First-principles data

| crystal | space group | case | theory | remark | result |
|---|---|---|---|---|---|
| BiSrBa | I4/mmm | - | SevenNet-0 (machine-learned potential) | - | cell volume per atom 43.2 Å³/atom |
| SnWS$_{4}$ | P$\bar{3}$m1 | - | HSEsol | - | calculated minimum vertical band gap 1.585 eV |
| ZrHf$_{4}$N$_{5}$ | R$\bar{3}$m | (010) plane strained biaxially by +1% | GGA-PBEsol | - | unit-cell parameter c 39.41 Å; calculated density 12.56 g/cm^3; mean nearest-neighbour distance 2.244 Å; shortest Hf–neighbor distance in the first coordination shell 2.223 Å; maximum distance from Hf to its first-shell neighbors 2.276 Å; lattice strain Δd/d$_{0}$ of the (010) planes -0.662 % |
| Pt$_{2}$ZrSe$_{6}$ | P$\bar{3}$m1 | (0001) plane strained biaxially by -1.2% | GFN1-xTB (tight binding) | doubtful: it relaxed to a cell whose proportions differ from the given one's by over 8% | cell volume per atom 20.0 Å³/atom |
| CoCu3AgCd3 | P4mm | - | GGA-PBE | not the ground state | calculated density 9.050 g/cm^3; mean nearest-neighbour distance 2.682 Å; unit cell dimension a 4.181 Å; unit-cell parameter c 7.292 Å; average distance from the Cu site to its 12 nearest neighbors 2.764 Å |
| ZnCuF$_{4}$ | Cmmm | - | SevenNet-0 (machine-learned potential) | - | cell volume per atom 11.9 Å³/atom |
| TaPb$_{2}$ScO$_{6}$ | Amm2 | (010) plane strained biaxially by +3.6% | GGA-PBEsol | - | maximum distance from Sc to its first-shell neighbors 2.234 Å; lattice strain Δd/d$_{0}$ of the (010) planes -2.212 % |
| GaBP$_{2}$ | P$\bar{4}$m2 | same cell size and shape as AlBP$_{2}$ | RPBE+D3 | - | frequency of the lowest Γ-point optical mode (negative values denote imaginary frequencies) 167.8 cm-1 |